1. strontium-doped HfO₂ in the polar Pca2_1 phase, Sr on 3.12% of cation sites with compensating V_O on 1.56% of O sites, film orientation (111), biaxial strain +1%, one Hf₃₁SrO₆₃ SQS, switching path: uniform, polar ↔ spacer layer swap: HSE06 on r2SCAN+rVV10 geometries (remark: another path to the same state is lower) calculated electronic band gap (at the transition state) 5.38 eV
2. vacancy-compensated Sc-doped Hf₀.₅Zr₀.₅O₂ (monoclinic, P21/c) with 12.5% Sc on cation sites and 3.12% vacancies on O sites, +2% biaxial strain relative to the polar phase's (001) plane, lowest-energy orientation for this phase, one Hf₁₄Zr₁₄Sc₄O₆₂ SQS cell: LDA (remark: not checked against measurements) average clamped static dielectric constant 17.7, clamped out-of-plane static permittivity, with the long and twofold axes both in the film plane 19.4, ε∞ (mean) 5.02, smallest principal value of εr^S (static) 15.3, intermediate principal static κ at fixed strain 18.2, highest principal static relative permittivity at constant strain 19.5
3. amorphous oxide with a metal composition of In:Ga:Zn = 10:1:1, O atom (bonded to 3 In and 1 Zn; to 3 In without the defect; 2.49 Å from the defect) at an O vacancy holding one H (charge -1; as H on metal; the missing O was bonded to 3 In; nearest metals Ga at 1.6 Å, In at 2.1 Å, In at 2.1 Å, In at 2.2 Å and In at 3.9 Å): r²SCAN (remark: not checked against measurements; a learned potential made the glass; it may ionize in a larger cell; metals trap two of the electrons, and in HSE06 such forms are almost never as stable as charge +1; without the cell's charged background, about 0.2 eV higher per unit of positive charge; with the core hole its sign may differ) initial-state oxygen 1s core-electron binding energy minus its mean value in the film without defects 0.22 eV, initial-state ΔBE(O 1s) vs. the same atom without the defect 0.20 eV
4. freestanding (111)-oriented ZrO₂ thin film 3 cation layers thick, cut from the ferroelectric orthorhombic Pca2_1 phase, uncapped film with its in-plane lattice relaxed, polar direction c, areas of the unrelaxed cut, sides named by that cut's polarization: one-shot HSE06 on r2SCAN+rVV10 orbitals and geometries (remark: not checked against measurements; the film left that phase as it relaxed, and what it became depends on the search; the k-mesh can miss a band edge) IP of the P+ surface 8.18 eV, IP (P⁻ surface) 8.18 eV, electron affinity E_vac − EC on the side with positive bound polarization charge 2.44 eV, EA (negative polar face) 2.44 eV, calculated electronic band gap (counting any surface states) 5.74 eV
5. zincite (zinc(II) oxide), silver-on-zinc substitution, charge +1, spin 1, about Cs symmetry, nucleus: O with 3 Zn at 2.02 Å and 1 Ag at 2.13 Å, 2.13 Å from the atom with the most spin, mean of 2 alike: r2SCAN on HSE06 geometries ¹⁷O NQCC -4.53 MHz, Voronoi atomic spin population ρ 0.296 electrons
6. an adlayer of atomic P on Al/Co-terminated CoAl(110), 0.91 nm² cell: r2SCAN+rVV10//rev-vdW-DF2 (remark: not checked against measurements; the energy of spin polarization is rev-vdW-DF2's; the slab's lower magnetic state isn't used) average formation energy per adsorbate at a coverage of 5.5 nm⁻², relative to gas-phase PH₃ and H₂ -1.51 eV, average formation energy per adsorbate at a coverage of 6.6 nm⁻², relative to gas-phase PH₃ and H₂ -1.41 eV, average formation energy per adsorbate at a coverage of 8.8 nm⁻², relative to gas-phase PH₃ and H₂ -1.26 eV
7. cubic HfB₁₂ (hafnium dodecaboride) in Fm3̄m: RPBE//rev-vdW-DF2 (remark: not checked against measurements) heat of formation at 298 K from harmonic phonons -0.187 eV/atom
8. gas-phase protolysis Pt(acac)2 + HCOOH → Pt(HCOO)(acac) + Hacac, Hacac: acetylacetone (enol), acac: acetylacetonate: transition-state theory with Eckart tunneling on PBE0-D3(BJ)//ωB97X-D3(BJ) (remark: the same calculation in ωB97M-V missed its lab check on rates; part of the path wasn't followed, so the barrier may be higher) log10 of the high-pressure-limit rate constant (cm³ molecule⁻¹ s⁻¹) at 100 °C -21.1, log10 of the high-pressure-limit rate constant (cm³ molecule⁻¹ s⁻¹) at 200 °C -19.7, log10 of the high-pressure-limit rate constant (cm³ molecule⁻¹ s⁻¹) at 300 °C -18.7, log10 of the high-pressure-limit rate constant (cm³ molecule⁻¹ s⁻¹) at 400 °C -18.0
9. t-Hf₀.₅Zr₀.₅O₂:Mg (P42/nmc) with 9.38% Mg on the cation sublattice and 4.69% charge-compensating V_O on the O sublattice, stress-free, Zr₁₅Hf₁₄Mg₃O₆₁ SQS supercell, one configuration: HSE06 (remark: not checked against measurements) ε∞ (mean) 4.41
10. bixbyite indium sesquioxide in Ia3̄, potassium-on-indium substitution, In(S₆) site, q = -2, without phonon-carrier scattering: PBEsol (partly with r2SCAN force constants) + T-matrix and Boltzmann transport (remark: the same calculation in r2SCAN missed its lab check on dopants that give free carriers; the defect's scattering is probably a little low; rough, as an atom is too loosely held to be harmonic) number density of defects degrading the 300 K lattice thermal conductivity by 10% 7.9e+19 cm⁻³
11. an isolated pair of neutral Zn and Cd atoms, lowest electronic state found, relative to the separate atoms: scalar-relativistic r2SCAN (remark: not checked against measurements) pair potential V(r) at r = 0.8 Å 405.5 eV, pair potential V(r) at r = 0.9 Å 256.9 eV, pair potential V(r) at r = 1 Å 164.8 eV, pair potential V(r) at r = 1.1 Å 105.5 eV, pair potential V(r) at r = 1.2 Å 67.19 eV, pair potential V(r) at r = 1.3 Å 43.27 eV
12. TaN in P-6m2, free-standing 0.99 nm diameter [10-10] nanowire, 36 atoms per repeat, as Ta18N18: r²SCAN proportion of bulk bonds up to 2.67 Å long missing from the unrelaxed as-cut structure 24 %, fraction of undercoordinated atoms in the ideal bulk-cut structure 61 %
13. the gas-phase reaction Ru(EtCp)(dmpd) → Ru(EtCp) + dmpd, dmpd: 2,4-dimethylpentadienyl: a collision-limit estimate on CCSD(T)//PBE0-D3(BJ) with Lindemann falloff (remark: not checked against measurements) log10(k_max / s⁻¹) at 300 °C in 100 Pa N₂, with k_max an upper bound on the rate constant -27.5
14. TiO₂(101) (anatase, initially bare) after HCl adsorption to a surface coverage of 2.6 per square nanometer, removal of one surface atom as H2O(g), lateral cell area of 1.16 nm²: HSE06//r2SCAN+rVV10 (remark: not checked against measurements; an upper bound) E_removal (easiest site found, any ligands from the surface) 1.16 eV
15. rock salt titanium mononitride: r2SCAN (VASP) (remark: not checked against measurements) Sharvin conductance per unit area through the (001) plane 1.12 ×10¹⁵ S/m², Sharvin conductance per unit area through the (110) plane 1.26 ×10¹⁵ S/m², Sharvin conductance per unit area through the (111) plane 1.32 ×10¹⁵ S/m², orientation-averaged ballistic conductance per unit area 1.25 ×10¹⁵ S/m²
16. sapphire (aluminium oxide), defect pair of a carbon-on-aluminum substitution and a carbon-on-oxygen substitution, defect charge of -1: r²SCAN (remark: such values missed their lab check) initial-state O 1s BE shift vs. pristine bulk (one atom at 3.2 Å from the defect center, lower-valued of 2 distinct environments there) -0.40 eV, initial-state chemical shift of the oxygen 1s binding energy, referenced to the perfect lattice, for the atom with the higher value of 2 distinct kinds lying 3.2 Å from the centre of the defect -0.16 eV, O 1s binding energy shift relative to defect-free bulk in the initial-state approximation (single atom 3.3 Å from the defect centre) -1.58 eV, O 1s binding energy shift relative to defect-free bulk in the initial-state approximation (single atom 3.4 Å from the defect centre) -0.45 eV
17. rutile germanium oxide in P4₂/mnm, aluminum-on-germanium substitution, defect charge of -1: HSE06 on-site force constant of Al along the softest direction 14.9 eV/Å², on-site force constant of Al along the intermediate principal axis 17.9 eV/Å², on-site spring constant k_max of aluminum in the direction of greatest stiffness 27.0 eV/Å²
18. OH-terminated amorphous Ta₂O₅ (4.7 OH/nm²), reaction O-H* + AlMe2(OiPr) → O-AlMe(OiPr)* + CH4 (first ligand exchange), 1.27 nm² slab cell: HSE06-D3(BJ)//r2SCAN+rVV10 (remark: r2SCAN+rVV10 missed its lab check on barriers; one patch of a glass that a learned potential made; the saddle covers only part of the step) ΔE‡ (from the adsorbed state) 0.69 eV, transition-state energy relative to the separated reactants -1.88 eV, activation energy of the reverse reaction starting from the adsorbed products 1.88 eV
19. amorphous InGaZnO4 of low density (5.53 g/cm³), Ga atom (bonded to 4 O; 3.01 Å from the defect) at interstitial H (charge -1; as a hydroxyl; nearest metals Zn at 2.5 Å, Ga at 2.6 Å, In at 2.7 Å, Zn at 2.8 Å and Ga at 3.0 Å): HSE06 on r2SCAN geometries (remark: such values missed their lab check; a learned potential made the glass; the structure isn't a minimum in HSE06; metals trap two of the electrons, and in HSE06 such forms are almost never as stable as charge +1; includes a lasting rearrangement of the glass; the sign means little, as η is near 1) ⁷¹Ga quadrupolar coupling constant C_Q -16.6 MHz
20. porous organosilicate glass (SiCOH) with two methyl groups to three Si (modelled as Si27C18O45H54), one NH3 molecule, at one cell's bottleneck, centred 1.75 Å from the nearest atom of the undisturbed glass, closest contact H to H 2.25 Å: r2SCAN+rVV10 (remark: not checked against measurements; the glass is a bond-switching model; one of the path's saddles is unconfirmed, so the barrier may be too low) ETS − E_gas for permeation (TS: highest point of the easiest path through the glass, gas: free-gas reference state) -0.16 eV, migration energy Em (deepest site to the peak of the lowest-barrier path across the glass) 0.19 eV, ZPE correction to the permeation barrier 0.04 eV
21. the aqueous cleavage of the Ge-H bond of Ge(GeH3)2(OH)-H (a cluster model of germanium) by water, 3 further explicit waters, in pure water, direct path with no adduct: ωB97M-V/C-PCM//B3LYP-D4 (remark: this method missed its lab check) Gibbs free energy of the reactant complex relative to the separated reactants at 25 °C 22.2 kJ mol⁻¹, Gibbs free energy of activation for Ge–O bond formation, Ge–H bond cleavage and 3 H transfers at 25 °C relative to the separated reactants 175.6 kJ mol⁻¹, product-complex free energy at 25 °C, referenced to the free reactants 3.8 kJ mol⁻¹
22. wurtzite AlN with Sr on 4.17% of the cation sites and Ti on 4.17% of the cation sites, stress-free, one quasi-random Al44Sr2Ti2N48 cell: r²SCAN (remark: not checked against measurements) cell length a 3.153 Å, cell parameter c 5.023 Å
23. HfZrO4 in Pc, C on O's site, polar orthorhombic phase, Hf and Zr in alternate (001) planes, charge +2, at a 4-fold site of O, C1 symmetry, local vibrational mode: the 2nd highest of 2, an asymmetric O-C-Zr stretch: r²SCAN (remark: its lab check passed, but had no case like this) vibrational frequency in the harmonic approximation 845 1/cm, harmonic wavenumber ν̃ with the defect's carbon-12 atom replaced by carbon-13 820 1/cm, harmonic vibrational frequency with ¹⁸O substituted for ¹⁶O at an O site 1.50 Å from the defect C atom 838 1/cm
24. antipolar orthorhombic Pbca ZrO₂ with a germanium cation fraction of 6.25%, stress-free, Zr₃₀Ge₂O₆₄ SQS supercell, one configuration: HSE06 on r2SCAN+rVV10 geometries (remark: not checked against measurements) top of the occupied states relative to that of the polar Pca2_1 phase, anion-aligned 0.12 eV, anion-aligned conduction band edge, with the polar Pca21 phase's conduction band edge as zero -0.35 eV
25. H-covered Si(001)-2×1, strained by −3.0% in its plane, reaction GeH4(g) + H* → GeH3* + H2(g) (exchange with a surface group; the two bonds swap partners) at a surface Si atom, 2.22 nm² cell: r2SCAN+rVV10 (remark: not checked against measurements; a lower path may exist) ΔE‡ (from the adsorbed state) 2.59 eV, transition-state energy relative to the separated reactants 2.43 eV, activation energy of the reverse reaction starting from the adsorbed products 2.76 eV, energetic span δE, max(Ej − Ei) with state j after state i, desorption included 2.59 eV
26. bare RuAl(110), surface Ru atom (bonded to 6 Al and 4 Ru, and to N of the adsorbate; level with the adsorbate-free surface's top heavy atom; one of 2 alike) beside intact adsorbed NH, coverage 1.00 per nm²: PBEsol ΔSCF on r2SCAN+rVV10 geometries (remark: its lab check passed, but had no case like this; its calibration, in a metal, may not carry over) Ru 3d5/2 core-level binding energy relative to EF (calibrated against one experimental peak) 279.02 eV
27. wurtzite aluminum nitride in P6₃mc, hydrogen in an interstitial position, in the lowest-energy configuration along its migration path: PBEsol (remark: a rival form or path lies close; not checked against measurements) lowest diagonal component of the elastic dipole tensor in its principal axes, for charge state +1 and a Fermi level at the valence band edge (positive if it swells the crystal) 3.4 eV, intermediate principal value of the elastic dipole tensor (positive = expansive) for charge state +1, Fermi level at the VBM 3.4 eV, P1 in the +1 charge state for EF = Ev (elastic dipole principal values ordered P1 ≥ P2 ≥ P3, positive for dilatation of the crystal) 13.0 eV
28. fcc Al(111) / L12 Al3Sc(111) junction, stacking listed from the bottom, 4:1 coincidence supercell, up to 1.2% strain, close-packed rows aligned: r2SCAN + Landauer transport (remark: this method missed its lab check on sharp joins of pure metals; an idealized interface) resistance-area product 0.854 fΩ m², ⟨R⟩ for electrons impinging from the bottom Al lead 65.6 %, R̄ for electrons incident from the upper Al₃Sc 14.5 %, area-normalised Landauer conductance, G/A 0.4687 ×10¹⁵ S/m²
29. zinc blende ZnS, sulfur divacancy, lowest-energy structure taken separately for each charge: r²SCAN (remark: not checked against measurements) relaxation volume ΔV_rel of the 0 charge state -31.6 Å^3, lowest (most negative or least positive) strain derivative of the formation energy among defect orientations, (001) biaxial tension, q = 0 106 meV/%, maximum dE_f/dε over defect orientations for biaxial tensile strain in the (001) plane, charge state 0 134 meV/%, lowest slope of formation energy vs. tensile strain among defect orientations, uniaxial stress along [110], charge 0 36 meV/%, strain sensitivity of the defect formation energy under [110] uniaxial tensile stress, signed maximum over orientations (q = 0) 100 meV/%
30. decomposition of AlH(CH₃)₂* to AlH(CH₃)* + CH₃* on the (111) face of Al₃Sc terminated by both aluminum and scandium and carrying 16.4 Al adatoms per square nanometer, simulation cell of 1.16 nm² in the surface plane: harmonic transition-state theory on r2SCAN+rVV10//rev-vdW-DF2 (remark: the same calculation in rev-vdW-DF2 missed its lab check on clean surfaces' barriers; the surface itself rearranges; the layer rearranges into a lower form than its reference; an adsorbed state may be short-lived; counts from the reactant's rearranged layer) log10(kf/s⁻¹) at 200 °C 7.9, log10(kf/s⁻¹) at 300 °C 8.7, log10(kf/s⁻¹) at 400 °C 9.2
31. oxygen at the coincidence-lattice interface of rhodium (111) with the tantalum-terminated (0001) face of WC-type TaN, interfacial solute density of one atom per 1.00 nm², 16:13 surface cells in coincidence at 13.9°, TaN side strained by 1.5% and 1.5%: PBEsol (remark: the same calculation in r2SCAN missed its lab check; an idealized interface, with no sites tried inside the TaN; the conductor would break within itself first) solute-induced change in the work of separation per solute atom in the Rice-Wang model, solute on the TaN side after fracture (negative = embrittling) -3.23 eV
32. m-HfO₂(1̄11) surface with mixed hydroxylation, 2.3 bridging and 2.3 terminal OH per nm², reaction O-H* + Hf(NEtMe)4 → O-Hf(NEtMe)3* + HNEtMe (first ligand exchange), 1.31 nm² slab cell: RPBE//r2SCAN+rVV10 (remark: not checked against measurements) adsorption energy prior to reaction, negative for binding 1.52 eV, reaction energy with both reactants and products at infinite separation -0.54 eV, E(separated products, best site found) − E(separated reactants) -0.60 eV, reaction energy ΔE, separated reactants → adsorbed products (before desorption) 0.87 eV